DFT results

RbLiH2Br2Cl2 in C2 (ordered, space group C2, 22% unlike pairs) was studied in DFT-PBEsol, where its total energy with respect to the C2 configuration with 67% unlike-atom pairs equals 4.293 meV/atom. Within DD-r2SCANH, K2TaNbO6 in Cm is found to have a theoretical band gap of 4.2 eV. Measurements on KTa0.5Nb0.5O3 (alloy) find a band gap of 3.6 eV. Within N12, Zr2PbP in P6_3/mmc is found to have a ΔHf of -1.0 eV atom⁻¹. Sn9Si7 in P3m1 (under 6 GPa pressure) was studied in SCAN, where its density of electronic states g(E) within roughly 0.4 eV on either side of the Fermi level equals 0.155 states/eV per atom. Within rev-vdW-DF2, CdBi2S4 in R-3m is found to have a hole effective mass mh* harmonically averaged over directions of 0.835 mₑ. Sr2MgI6 in C2/m was studied in LDA (VWN), where its theoretical minimum direct energy gap equals 3.001 eV. Within DFT-r2SCAN, YAu2Cu3O6 in C2/m (remark: doubtful) is found to have a hole effective mass mh* harmonically averaged over directions of 3.393 mₑ. Within HSE03, CFN in Imm2 is found to have a theoretical band gap of 7.3 eV. TaW2AlC2 in P63/mmc was studied in TASK, where its theoretical band gap equals 0.0 eV. Ni2PdCuIn2 in P-6m2 was studied in TM, where its density of electronic states g(E) within roughly 0.2 eV on either side of the Fermi level equals 0.492 states/eV per atom. Within HSEsol, ZrCoNiCu in Pmmm is found to have a theoretical band gap of 0.0 eV. Within DFT-r2SCAN, Pd4Ag2Au in Immm is found to have a ΔHf of -0.1 eV atom⁻¹. TiW3S4Se4 in P3m1 was studied in M11-L, where its density of electronic states g(E) within roughly 0.4 eV on either side of the Fermi level equals 0.179 states/eV per atom. Y4SeO2 in R-3m ((11-20) biaxial strain, ε = -0.5%) was studied in DFT-PBEsol, where its density of electronic states g(E) within roughly 0.2 eV on either side of the Fermi level equals 0.548 states/eV per atom, its E_strain equals 0.600 meV/atom and its mean biaxial stress (tension positive) equals -1.003 GPa. Fe8Rh3Pt2Ni3 in Amm2 was studied in DFT-PBEsol, where its a-axis lattice constant equals 2.614 Å, its cell length b equals 5.204 Å, its cell parameter along the c axis equals 28.65 Å, its density equals 11.26 g/cm^3 and its average nearest-neighbour interatomic distance equals 2.532 Å. Ag3SbO4 in C2/c was studied in SevenNet-0 (machine-learned potential), where its Hill shear modulus equals 9.80 GPa, its E_Hill equals 27.47 GPa, its VRH Poisson's ratio equals 0.401, its polycrystalline longitudinal sound velocity equals 3.050 km/s, its S-wave velocity of the polycrystalline material equals 1.238 km/s and its Debye characteristic temperature from elastic data equals 163.8 K.